{"formula": "Si₂Cl₆ adsorbed on silicon-terminated NbSi₂(10-12) after deposition of 13.7 at./nm² of silicon", "case": "A = 1.53 nm²", "xc": "rev-vdW-DF2", "remark": "the layer has a lower arrangement that the search missed", "largest Cl-Si bond length inside the adsorbate [Å]": 2.06, "Si–Si bond length in the adsorbate [Å]": 2.35}
{"formula": "Si2Cl6 adsorbed on Si-terminated C54-TiSi2(111) precovered with 3.3 (Cp) per nm²", "case": "1.82 nm² cell", "xc": "rev-vdW-DF2", "largest Cl-Si bond length inside the adsorbate [Å]": 2.06, "Si–Si bond length in the adsorbate [Å]": 2.34}